Computed values

At the transition-state theory on r²SCAN+rVV10 level, the reaction O-[C4H12NSi]* + MoOCl4 → O-MoOCl3* + [C4H12NSi]Cl at a full inhibitor layer of bis(dimethylamino)dimethylsilane (bound by SiMe2(NMe2)2 + H* → SiC4H12N* + C2H7N; 1.8 per nm²), less one molecule per cell, on a-Al2O3 slab with 7.2 surface OH per nm² (1.11 nm² cell, gas at 10 Pa) (remark: not checked against measurements; an unconfirmed saddle; one patch of a glass that a learned potential made; other bonds change too; the slab has a lower form; with estimated vibrations) shows a log10 of the prefactor of the reaction from the adsorbed state in s⁻¹ (400 °C) of 12.6 and a log10 of the rate constant of the reaction from the adsorbed state in s⁻¹ (400 °C) of 8.5.
According to r²SCAN ΔSCF, an O atom (neighbours Ga at 1.90 Å (which has 5 O), Ga at 1.91 Å (3 O), Zn at 1.95 Å (4 O); 2.38 Å from the defect) at an O vacancy holding one H (charge -1; as H on metal; the missing O was bonded to 2 Ga and 1 Zn; nearest metals Ga at 1.4 Å, Zn at 1.5 Å, Ga at 2.1 Å, Zn at 3.1 Å and Ga at 3.3 Å) in amorphous gallium zinc oxide with an atomic Ga:Zn ratio of 2:1 (remark: not checked against measurements; a learned potential made the glass; metals trap two of the electrons, and in HSE06 such forms are almost never as stable as charge +1; without the cell's charged background, about 0.2 eV higher per unit of positive charge) has a core-level O 1s binding-energy shift (relative to its element's mean in the defect-free film) of -0.84 eV.
At the r²SCAN+rVV10 level, wz-AlN:Be,Si with 25% Be and 25% Si as percentages of all cation sites (stress-free, one quasi-random Al24Be12Si12N48 cell) shows a longitudinal sound speed along c at open circuit of 11.48 km/s.
At the scalar-relativistic r²SCAN level, a single gas-phase pair of neutral Y and In atoms (lowest electronic state found) shows an energy of the next electron configuration found above the lowest (1.5 Å apart) of 0.08 eV, an energy of the next electron configuration found above the lowest (1.6 Å apart) of 0.11 eV, an energy of the next electron configuration found above the lowest (1.8 Å apart) of 0.04 eV, an energy of the next electron configuration found above the lowest (2 Å apart) of 0.33 eV, an energy of the next electron configuration found above the lowest (2.2 Å apart) of 0.10 eV and an energy of the next electron configuration found above the lowest (2.4 Å apart) of 0.17 eV.